| Compound | Symmetry | Case | Method | Remark | Result |
|---|---|---|---|---|---|
| trigonal CoPdNi₄ intermetallic | P3m1, trigonal | (11-20) slab, film 7.6 angstroms in thickness | DFT-PBEsol | - | magnetization M 0.81 μB/atom |
| Sc2GaSn3 | I41/amd | (001) surface, 15.1 Å film | PET-MAD-S 1.6 (machine-learned potential) | - | E_surf 0.98 J m-2 |
| tetragonal Ti₄VBi₂ intermetallic | I4/mcm, tetragonal | (100) slab, film 10.4 angstroms in thickness | DFT (r2SCAN) | - | E_surf 1.40 J m-2 |
| orthorhombic ordered Mg₀.₂₅Zn₀.₇₅Se₀.₂₅Te₀.₇₅ | Pmm2, orthorhombic | - | DFT (r2SCAN) | - | VRH shear modulus G 22.83 GPa; VRH-averaged elastic modulus E 59.38 GPa; VRH Poisson's ratio 0.300; longitudinal sound velocity vl (polycrystalline) 3.974 km s⁻¹; transverse wave speed cT in a polycrystalline solid 2.123 km s⁻¹; Debye temperature from elastic constants 232.7 K |
| orthorhombic scandium zinc silicide (Sc₆Zn₅Si) | Cmmm, orthorhombic | (010) slab, film 21.0 angstroms in thickness | HISS | - | calculated energy gap 0.00 eV |
| MoSn2O6 | P42/mnm | (001) surface, 9.7 Å film | DFT (r2SCAN) | - | ionization energy 6.24 eV |
| orthorhombic Ag₂In intermetallic | Pnma, orthorhombic | - | rev-vdW-DF2 | - | density of states within about 0.4 eV of the Fermi energy 0.291 states/eV per atom |
| Pb2HgS3 | C2/m | (010) surface, 14.8 Å film | DFT (LDA) | doubtful: it includes the strain energy of another functional's geometry | E_surf 0.29 J m-2 |
| orthorhombic ordered SnS₀.₅Se₁.₅ | Pmn2₁, orthorhombic | two-dimensional (2D) nanosheet, 2-layer-thick film | DFT (LDA) | doubtful | ionization energy 5.97 eV |
| tetragonal V₄MoRh₅ intermetallic | P4/mmm, tetragonal | - | hybrid DFT (HSE06) | - | bulk modulus 275 GPa |
| Ca2HfO4 | Pbam | - | DFT (r2SCAN) | doubtful: two programs disagree under PBEsol | average nearest-neighbor distance ⟨dNN⟩ 2.159 Å |
| tetragonal Ti₃Cu₂Ga intermetallic | P4/mmm, tetragonal | (110) slab, film 7.9 angstroms in thickness | DFT (LDA) | doubtful: it includes the strain energy of another functional's geometry | E_surf 2.03 J m-2 |
| orthorhombic Ti₅WGe₂Si₂ | Cmmm, orthorhombic | (100) slab, film 3.5 angstroms in thickness | r2SCAN+SOC | - | density of states within about 0.2 eV of the Fermi energy 1.147 states/eV per atom |
| orthorhombic magnesium orthosilicate (Mg₂SiO₄) | Cmc2₁, orthorhombic | Rh at the Si position (Rh_Si), substitution level 1/6 | DFT-PBEsol | - | substitution energy 6.17 eV |
| rhombohedral ordered PbS₀.₅Se₀.₂₅Te₀.₂₅ | R-3m, rhombohedral | (10-10) slab, film 5.0 angstroms in thickness | SOGGA | doubtful: it includes the strain energy of another functional's geometry | E_surf 0.36 J m-2 |
| tetragonal Hf₂TiNi intermetallic | P4/mmm, tetragonal | (110) slab, film 6.6 angstroms in thickness | DFT-PBEsol | - | work function φ 3.98 eV |